## trigonal Pd3Fe2Ge4O14 [P321]
r2SCAN results
total magnetic moment per atom: 0.17 μB/atom